Rb2Hg2SnI4 in I4/mmm was studied in DFT (PBEsol), where its lowest zone-centre optic mode frequency (negative when imaginary) equals 25.35 1/cm.